Calculated properties

Compound & System & Theory & Remark & Pair potential V(r) at r = 1.4 Å [eV] & Pair potential V(r) at r = 1.5 Å [eV] & Pair potential V(r) at r = 1.6 Å [eV] & Pair potential V(r) at r = 1.8 Å [eV] & Pair potential V(r) at r = 2 Å [eV] & Pair potential V(r) at r = 2.2 Å [eV] \\
\hline
isolated Nb⁰–I⁰ atom pair & lowest state found, referenced to the free atoms & scalar-relativistic ωB97M-V & not checked against measurements & 57.00 & 37.72 & 24.42 & 9.120 & 2.010 & -1.425 \\